Calculated properties

LiO4Br, selenium substituting for bromine in a sheet, 1 of 4 replaced
functional: hybrid DFT (HSE06)
calculated largest spacing between adjacent energy levels near the Fermi level: 4.161 eV
calculated E_gap (HOMO-LUMO): 1.095 eV
M_tot per cell: 1 Bohr magnetons
largest local spin magnetic moment μ_spin: 0.222 Bohr magnetons

SnSb2Se2Te2 (space group No. 160), 2D sheet, 2-layer-thick film
functional: rVV10
mean nearest-neighbour distance: 2.979 Å
thickness excluding van der Waals radii: 25.11 Å
average spacing between neighboring layers: 13.94 Å

titanium(III) oxide chloride (TiOCl) (space group No. 59), 2D sheet, 2-layer-thick film
functional: r2SCAN+D3(BJ)
remark: doubtful
vacuum work function: 5.09 eV

copper(I) chromite (CuCrO2) (space group No. 12), neutral copper vacancy, 32-atom cell, chemical potentials of the pure elements
functional: rSCAN
remark: doubtful: it includes the strain energy of another functional's geometry
E_f: 1.31 eV

ZrNi2 (space group Fd-3m), neutral Ni-on-Zr antisite, 24-atom cell
functional: DFT (r2SCAN)
density of states N(E) averaged over approximately EF ± 0.4 eV: 0.848 states/eV per atom

delafossite YCuO2 (space group No. 166), (11-20) surface, 3.5 Å thick layer
functional: SevenNet-0 (machine-learned potential)
surface energy γ: 0.75 J/m2

niobium diarsenide (NbAs2) (space group No. 12), (100) surface, 4.1 Å thick layer
functional: DFT-PBEsol
vacuum work function: 5.08 eV

SnSi3Ge2N8 (space group No. 6)
functional: DFT-PBEsol
calculated electronic band gap: 2.53 eV

GaInSSe (space group No. 8)
functional: PET-MAD-S 1.6+D3(BJ) (machine-learned potential)
remark: without LO-TO splitting
top zone-centre optical mode: 337 cm⁻¹

simple cubic Ge (space group Pm-3m), (001) surface, 13.5 Å film
functional: RPBE
density of states N(E) averaged over approximately EF ± 0.2 eV: 0.630 states/eV per atom

AgMg2Sr (space group No. 123)
functional: DFT-PBEsol
cell volume per atom: 25.4 Å³/atom

Co2AsSb (space group No. 8), (010) surface, 5.5 Å thick layer
functional: DFT-PBEsol
surface energy γ: 1.54 J/m2